Computed values

Compound	Space group	System	Functional	Result	experiment
IrCo4	#87	-	GGA-PBEsol	a-axis length 5.590 Å; c 3.527 Å; mass density 12.90 g cm⁻³; average distance from each atom to its closest neighbor 2.462 Å	-
MgIn2S4	I422	at 4 GPa	r²SCAN	a-axis length 6.858 Å; c 6.317 Å; mass density 4.272 g cm⁻³; average distance from each atom to its closest neighbor 2.528 Å; ⟨d⟩ from the S site to its 2 NNs 2.458 Å	MgIn2S4 (spinel, Fd-3m) at ambient pressure: density 4.132 g/cm³ (X-ray density)
NbNi2Al8	#71	(100)-plane biaxial strain: +1.5%	r²SCAN	a-axis length 3.800 Å; unit cell dimension b 7.278 Å; c 11.95 Å; mass density 4.282 g cm⁻³; average distance from each atom to its closest neighbor 2.583 Å; minimum distance from Ni to its nearest neighbors 2.524 Å	-
UOsGa5	#123	-	GGA-PBEsol	a-axis length 4.325 Å; c 6.610 Å; mass density 10.43 g cm⁻³; average distance from each atom to its closest neighbor 2.649 Å	a = 4.318, c = 6.813 Å (HoGa5Co type)
IrCo2Cu2Al	#44	pressurized to 3 GPa	GGA-PBEsol	a-axis length 4.115 Å; unit cell dimension b 4.900 Å; c 7.134 Å; mass density 10.72 g cm⁻³; average distance from each atom to its closest neighbor 2.392 Å; minimum distance from Al to its nearest neighbors 2.395 Å	-
Ti2NbCu6Al3	#123	-	GGA-PBEsol	a-axis length 2.841 Å; c 19.98 Å; mass density 6.703 g cm⁻³; average distance from each atom to its closest neighbor 2.567 Å; minimum distance from Ti to its nearest neighbors 2.674 Å; longest Ti–neighbour distance in the first coordination sphere 2.841 Å	-
CaZn7O12	Im-3	-	GGA-PBEsol	a-axis length 7.426 Å; mass density 5.593 g cm⁻³; average distance from each atom to its closest neighbor 1.955 Å	-
CrMo3C2N2	P-6m2	-	r²SCAN	a-axis length 2.849 Å; c 11.10 Å; mass density 8.345 g cm⁻³; average distance from each atom to its closest neighbor 2.130 Å	-